First-principles data

TaCuRb2Se4 (space group Fddd), (010) slab, slab thickness = 10.4 Å | HSE | ionization potential (IP): 5.0 eV
Ga2AsBi (space group I-42d), (110) slab, slab thickness = 14.9 Å | GGA-PBEsol | ionization potential (IP): 4.4 eV
Al4GaN2P3 (space group I-4m2), (100) slab, slab thickness = 7.2 Å | r²SCAN+D3(BJ) | ionization potential (IP): 4.8 eV
CdCu2SiS4 (space group I-42m), (100) slab, slab thickness = 8.1 Å | DFT-LDA | ionization potential (IP): 5.6 eV
MgGeF4 (space group P1), freestanding sheet, 1 monolayer | HSEsol | ionization potential (IP): 7.9 eV
MnTl2Cl2Br4 (space group I4/mmm), (101) slab, slab thickness = 22.8 Å | GGA-PBEsol | ionization potential (IP): 6.4 eV
beta-InSe (space group P63/mmc), sheet, 1 layer | rev-vdW-DF2 | ionization potential (IP): 6.2 eV
W2S3Te (space group Cm), freestanding sheet, 1 monolayer | optB86b-vdW (remark: doubtful) | ionization potential (IP): 6.0 eV
CsAu2F7 (space group C2/c), (001) surface, 6.3 Å film | GGA-PBEsol | ionization potential (IP): 7.8 eV
AlIn2As2Sb (space group Cm), (010) slab, slab thickness = 10.8 Å | r²SCAN | ionization potential (IP): 5.1 eV
mercury diiodide (space group I4_1/amd), freestanding sheet, 2L | r²SCAN+rVV10 | ionization potential (IP): 6.5 eV
Y2CI2 (space group P-3m1), freestanding sheet, 1 monolayer | rVV10 | ionization potential (IP): 5.2 eV
Mo4S5Se2Te, freestanding sheet | r²SCAN (remark: doubtful) | ionization potential (IP): 5.5 eV
AuSrP (space group Immm), (100) slab, slab thickness = 4.3 Å | r²SCAN+SOC | ionization potential (IP): 3.8 eV
GdKS2 (space group R-3m), (11-20) slab, slab thickness = 4.0 Å | HSE | ionization potential (IP): 5.7 eV
indium(I) tetraiodoindate(III) (space group Pnna), (001) slab, slab thickness = 11.0 Å | AM05 | ionization potential (IP): 6.1 eV
barium zinc oxysulfide (space group Pca2_1), (110) slab, slab thickness = 10.2 Å | WC | ionization potential (IP): 3.8 eV
Ga2RaBr6, neutral Ra monovacancy (V_{Ra}) in a sheet, 36 atoms per supercell | HISS | ionization potential (IP): 6.6 eV
Al2Te5 (space group C2/m), freestanding sheet, 2L | vdW-DF3-opt1 | ionization potential (IP): 5.0 eV
Cd3Mg2STe4 (space group R3m), (11-20) slab, slab thickness = 8.9 Å | rSCAN | ionization potential (IP): 5.8 eV
Sn4HfSSe9, freestanding sheet | HISS (remark: doubtful) | ionization potential (IP): 6.8 eV
In3GaSe4, sheet | PBEsol+D3(BJ) (remark: doubtful) | ionization potential (IP): 5.8 eV
matlockite-type BaFCl (space group P4/nmm), (100) slab, slab thickness = 4.4 Å | GGA-PBEsol | ionization potential (IP): 7.3 eV
Sn3TeSeS4, freestanding sheet | DFT-LDA (remark: doubtful) | ionization potential (IP): 6.2 eV